Computed values

Calculations on a Cu-on-Co substitution (Cu_Co) (site 2 of 2) in Co2PtPdSi2 (P-4m2) (12.5% Cu) with DFT-PBE yield a lattice parameter a of 3.911 angstrom, a unit-cell parameter c of 5.481 angstrom, an average of the 4 shortest interatomic distances from the doping site of 2.373 angstrom and a relative change in volume per atom of 0.782 %.
Calculations on a (100)-oriented surface of ScTaO4 (scandium orthotantalate) (Cmmm) (6.7 Å film) with DFT-PBEsol yield an IP of 7.01 eV.
Calculations on an In-on-Cu substitution (In_Cu) in Cu2Al3 (P-3m1) (1 in 12) with DFT (r2SCAN) yield a substitutional energy of 2.75 eV.
Calculations on a neutral H interstitial (H_i) in H2MnO2 (C2/m) (30-atom cell) with HSEsol yield a calculated widest band gap in the vicinity of the Fermi level of 2.363 eV and a calculated energy separation between the highest filled and lowest empty states of 0.000 eV.